Computed values

* amorphous 2:1:1 indium-gallium-zinc oxide, O atom (bonded to 2 In, 1 Ga and 1 Zn at 1.90 to 2.28 Å), quenched sample no. 3, free of defects: LAK on r2SCAN geometries (remark: such values missed their lab check; a learned potential made the glass) quadrupole coupling C_Q of ¹⁷O 1.67 MHz
* amorphous In-Ga-O with In:Ga = 1:2, O atom (bonded to 1 In and 2 Ga; 2.92 Å from the defect) at an O vacancy holding one H (charge -1; as H on metal; the missing O was bonded to 4 Ga; nearest metals Ga at 1.7 Å, Ga at 2.0 Å, Ga at 2.2 Å, Ga at 2.2 Å and Ga at 3.3 Å): HSE06 on r2SCAN geometries (remark: such values missed their lab check; a learned potential made the glass; it may ionize in a larger cell; metals trap two of the electrons, and in HSE06 such forms are almost never as stable as charge +1) quadrupole coupling C_Q of ¹⁷O 5.53 MHz
* amorphous 3:1:1 indium-gallium-zinc oxide, O atom (bonded to 3 In and 1 Zn at 1.99 to 2.33 Å), quenched sample no. 3, free of defects: r²SCAN (remark: such values missed their lab check; a learned potential made the glass) quadrupole coupling C_Q of ¹⁷O -3.02 MHz, field-gradient asymmetry η 0.89
* amorphous In-Ga-Zn oxide (In:Ga:Zn = 3:1:2), O atom (bonded to 3 In; 3.73 Å from the defect) at an O vacancy holding one H (charge +1; as H on metal; the missing O was bonded to 3 In; nearest metals In at 2.0 Å, In at 2.0 Å, In at 2.2 Å, Ga at 3.5 Å and Zn at 3.7 Å): LAK on r2SCAN geometries (remark: such values missed their lab check; a learned potential made the glass) quadrupole coupling C_Q of ¹⁷O 3.49 MHz
* amorphous In-Ga-O with In:Ga = 1:1, O atom (bonded to 2 In and 1 Ga; 2.65 Å from the defect) at interstitial H (charge -1; as H on metal; nearest metals Ga at 1.8 Å, In at 2.0 Å, In at 2.7 Å, In at 3.1 Å and In at 3.4 Å): HSE06 on r2SCAN geometries (remark: such values missed their lab check; a learned potential made the glass; usually not the lowest form at this charge; includes a lasting rearrangement of the glass) quadrupole coupling C_Q of ¹⁷O -3.08 MHz
* amorphous In-Ga-Zn oxide (In:Ga:Zn = 1:4:1), O atom (bonded to 1 In and 2 Ga at 1.83 to 2.14 Å) (the highest in coupling of 3 such), defect-free, quenched sample 2: r2SCAN with semicore states (remark: such values missed their lab check; a learned potential made the glass) quadrupole coupling C_Q of ¹⁷O 6.41 MHz
* a-InGaZnO4 model prepared by cooling at 3 K/ps, O atom (bonded to 2 In and 2 Zn at 1.98 to 2.24 Å), quenched sample no. 2, free of defects: HSE06 on r2SCAN geometries (remark: such values missed their lab check; a learned potential made the glass) quadrupole coupling C_Q of ¹⁷O -2.27 MHz
* amorphous Ga-Zn oxide (Ga:Zn = 5:1), O atom (bonded to 3 Ga at 1.86 to 1.94 Å), defect-free, quenched sample 2: r2SCAN with semicore states (remark: such values missed their lab check; a learned potential made the glass) quadrupole coupling C_Q of ¹⁷O 6.29 MHz
* amorphous In-Zn-O with In:Zn = 1:3, O atom (bonded to 1 In and 3 Zn at 1.91 to 2.16 Å) (the highest in coupling of 3 such), quenched sample no. 4, free of defects: r2SCAN with semicore states (remark: such values missed their lab check; a learned potential made the glass) quadrupole coupling C_Q of ¹⁷O 2.88 MHz
* amorphous In-Zn-O with In:Zn = 1:1, O atom (bonded to 2 In and 2 Zn; to 4 Zn without the defect; 1.55 Å from the defect) at an O vacancy holding one H (charge +1; as H on metal; the missing O was bonded to 3 In and 1 Zn; nearest metals In at 2.0 Å, In at 2.3 Å, In at 2.5 Å, Zn at 2.6 Å and Zn at 2.6 Å): r²SCAN (remark: such values missed their lab check; a learned potential made the glass) quadrupole coupling C_Q of ¹⁷O -1.91 MHz, field-gradient asymmetry η 0.34
* amorphous In-Ga-Zn oxide (In:Ga:Zn = 5:1:6), O atom (bonded to 1 In and 2 Zn; 2.78 Å from the defect) at an O vacancy holding one H (charge -1; as H on metal; the missing O was bonded to 2 In and 2 Zn; nearest metals Zn at 1.9 Å, In at 2.1 Å, In at 2.1 Å, Zn at 2.5 Å and In at 3.2 Å): HSE06 on r2SCAN geometries (remark: such values missed their lab check; a learned potential made the glass; it may ionize in a larger cell; metals trap two of the electrons, and in HSE06 such forms are almost never as stable as charge +1) quadrupole coupling C_Q of ¹⁷O 3.67 MHz
* amorphous 1:3:6 indium-gallium-zinc oxide, O atom (bonded to 1 In, 1 Ga and 1 Zn; 2.91 Å from the defect) at interstitial H (charge -1; as H on metal; nearest metals Ga at 1.6 Å, Zn at 2.0 Å, Zn at 2.1 Å, Zn at 3.2 Å and Zn at 3.3 Å): HSE06 on r2SCAN geometries (remark: such values missed their lab check; a learned potential made the glass; usually not the lowest form at this charge) quadrupole coupling C_Q of ¹⁷O 6.60 MHz
* non-crystalline In2O3, O atom (bonded to 4 In; 3.73 Å from the defect) at interstitial H (charge -1; as H on metal; nearest metals In at 1.9 Å, In at 2.0 Å, In at 2.9 Å, In at 3.1 Å and In at 3.1 Å): r²SCAN (remark: such values missed their lab check; a learned potential made the glass; usually not the lowest form at this charge) quadrupole coupling C_Q of ¹⁷O -1.79 MHz, field-gradient asymmetry η 0.40
* non-crystalline Ga2O3, O atom (bonded to 4 Ga; 3.18 Å from the defect) at interstitial H (charge +1; as a hydroxyl; nearest metals Ga at 2.4 Å, Ga at 2.5 Å, Ga at 2.6 Å, Ga at 2.6 Å and Ga at 2.7 Å): LAK on r2SCAN geometries (remark: such values missed their lab check; a learned potential made the glass) quadrupole coupling C_Q of ¹⁷O 4.20 MHz
* amorphous In-Ga-Zn oxide (In:Ga:Zn = 1:1:2), O atom (bonded to 1 In and 3 Zn at 1.91 to 2.25 Å), defect-free, quenched sample 6: HSE06 on r2SCAN geometries (remark: such values missed their lab check; a learned potential made the glass) quadrupole coupling C_Q of ¹⁷O 2.90 MHz
* amorphous 2:1:3 indium-gallium-zinc oxide, O atom (bonded to 3 In; to 4 In without the defect; 2.49 Å from the defect) at interstitial H (charge -1; as a hydroxyl; nearest metals Zn at 2.4 Å, Zn at 2.6 Å, In at 2.7 Å, In at 2.7 Å and Zn at 2.8 Å): LAK on r2SCAN geometries (remark: such values missed their lab check; a learned potential made the glass; it may ionize in a larger cell; metals trap two of the electrons, and in HSE06 such forms are almost never as stable as charge +1; includes a lasting rearrangement of the glass) quadrupole coupling C_Q of ¹⁷O 4.06 MHz